an O vacancy near the interface of amorphous Al2O3 on amorphous InGa3Zn2O8, 3.1 Å into the amorphous Al2O3 from interface 2, at a site bonded to 3 Al / HSE (remark: one site in one model; one charge is only metastable; this method missed its lab check; includes rebonding) / vertical trap level ET − EV(a-InGa₃Zn₂O₈) for charge 0 → +1: 1.91 eV / ionic relaxation energy in charge state +1 after a vertical transition from charge state 0: 1.62 eV / ΔQ = (Σ mi ΔR_i²)^½ between charge states +1 and 0: 3.6 amu^½ Å
hydrogen interstitial near the heterointerface of an amorphous HfO₂ film on amorphous InGa₃Zn₂O₈, 3.3 Å into the amorphous InGa3Zn2O8 from interface 2, bonded to 1 O at charge +1, bonded to 1 O at charge -1 / HSE (remark: one site in one model; one charge is only metastable; includes a wider rearrangement of the stack; the H stays a proton, with its electrons on the stack's own atoms; not converged with the cell's size; a charge may be bound only by the small cell; its depth differs with its charge; this method missed its lab check; includes rebonding) / vertical trap level ET − EV(a-InGa₃Zn₂O₈) for charge 0 → +1: 2.36 eV / ionic relaxation energy in charge state +1 after a vertical transition from charge state 0: 2.02 eV / ΔQ = (Σ mi ΔR_i²)^½ between charge states +1 and 0: 23.5 amu^½ Å